crystal & system & method & remark & result \\
\hline
the reaction Cu(CH3NC(CH3)NCH2)* → Cu* + CH3NC(CH3)NCH2* on Al/Cu-terminated η2-CuAl(001) (axes b < c < a) & - & rev-vdW-DF2 & this method puts whole depositions too far uphill & reaction energy with each species adsorbed separately -0.13 eV \\
ring opening of adsorbed cyclo[C(CH)CHCHCHCH] to adsorbed CHCHCHCHCCH on the mixed Hf/N-terminated HfN(100) surface & - & r2SCAN+rVV10//rev-vdW-DF2 & not checked against measurements & reaction energy with each species adsorbed separately 0.78 eV \\
the reaction HCOOH* → HCOO* + H* on Ir(211) precovered with 9.1 CO per nm² & 1.09 nm² cell & RPBE//rev-vdW-DF2 & not checked against measurements & reaction energy with each species adsorbed separately -0.20 eV \\
conversion of one adsorbed H$_{2}$O$_{2}$ to 2 adsorbed OH species on the molybdenum (110) surface precovered by CO at an areal density of 12.5 per nm² & 1.12 nm² cell & optB88-vdW//rev-vdW-DF2 & not checked against measurements & reaction energy with each species adsorbed separately -4.67 eV \\
reaction Al(CH$_{3}$)$_{3}$* → Al(CH$_{3}$)$_{2}$* + CH$_{3}$* on Al-terminated RuAl(100) precovered with 11.2 CO per nm² & 1.07 nm² cell & optB88-vdW//rev-vdW-DF2 & this method puts whole depositions too far uphill; it may split as it lands; the layer rearranges into a higher form than its reference, and a lower one may exist; an adsorbed state may be short-lived & reaction energy with each species adsorbed separately 2.25 eV \\
elementary step SiH$_{3}$CH$_{3}$* → CH$_{3}$* + SiH$_{3}$* on CoSi(100) (Co/Si termination) precovered with 3.4 CO per nm² & 1.17 nm² cell & rev-vdW-DF2 & not checked against measurements & reaction energy with each species adsorbed separately -0.17 eV \\
a-C:H with a hydrogen content of 36 at.% (simulation cell C$_{96}$H$_{54}$) & reaction C-C + HBr → C-Br + H-C of one molecule with one C-C bond, at one 1.58 Å bond picked as typical, with the attacked C bonded to 2 H and 2 C, and the leaving C to 1 H and 3 C at angles of 101°, 106° and 113° to the bond & r2SCAN+rVV10 & this method missed its lab check on reaction energies; the glass is a bond-switching model & reaction energy relative to the gas-phase molecule and the pristine glass (negative = exothermic) -0.10 eV \\
Ge(111), with one H on each top Ge atom & etch step H(g) → H (on the site's neighbour Ge), with the surface's Ge-Ge parted (the first reaction of H• near the Ge-Ge back bond of (*Ge)3GeH), 1.25 nm² cell & rev-vdW-DF2//r2SCAN+rVV10 & not checked against measurements & reaction energy from separated reactants to product -0.90 eV \\
reaction TaCp2(NH)* → TaCp2* + NH* on N-terminated ε-TaN(10-11) & - & rev-vdW-DF2 & this method puts whole depositions too far uphill & reaction energy with each species adsorbed separately -0.40 eV \\
Cl-terminated Si$_{0.5}$Ge$_{0.5}$(100)-(2×1) with one Cl per dimer atom & etch step (*Si)2(*SiCl)GeCl + H(g) → (*Si)(*SiCl)GeHCl + *Si• (H• breaking the Ge-Si back bond, from the Ge side), at a site with one Ge that starts bonded to Cl at 2.16, Si at 2.40, Si at 2.41 and Si at 2.46 Å, whose 2.41 Å bond breaks, 1.22 nm² cell & r2SCAN+rVV10 & not checked against measurements; one random arrangement of the alloy; the product isn't quite the equation's & relative energy of the product at the best site found (separated reactants as zero) -0.89 eV \\
a-HfAl$_{2}$O$_{5}$ & reaction Hf-O + NH3 → Hf-NH2 + H-O of one molecule with one Hf-O bond, lowest found in a search over such bonds & rev-vdW-DF2 on r2SCAN+rVV10 geometries & the same calculation in r2SCAN+rVV10 missed its lab check on reaction energies; a learned potential made the glass; the search is unsure in glasses with a metal & reaction energy relative to the gas-phase molecule and the pristine glass (negative = exothermic) -0.24 eV \\
splitting of SiH$_{3}$CH$_{3}$* into CH$_{3}$* and SiH$_{3}$* on the silicon-terminated (110) face of Mo$_{3}$Si already carrying 7.4 adsorbed bromine atoms per square nanometer & 1.35 nm² cell & RPBE//rev-vdW-DF2 & not checked against measurements; the layer rearranges into a higher form than its reference, and a lower one may exist; an adsorbed state may be short-lived & reaction energy with each species adsorbed separately 2.41 eV \\